Calculated properties

formula; space group; system; functional; ionization energy [eV]
Rb2CuTaSe4 (rubidium copper tantalum selenide); Fddd, #70; (010)-oriented surface, 17.3 Å thick film; DFT (r2SCAN); 4.53
Sr2CeO4 (strontium cerium oxide); Pbam, #55; (100)-oriented surface, 12.1 Å thick film; DFT-PBEsol; 5.01